First-principles data

crystal of silicon grown at 1100 °C with aluminum impurities at a density of 10^19 cm⁻³; r2SCAN (remark: an upper limit); log₁₀ of the charge carried by compensating defects in e per cm³: 12
(010) monoclinic K$_{2}$BeO$_{2}$ surface [P2$_{1}$/c]; r²SCAN; ionization energy: 3.01 eV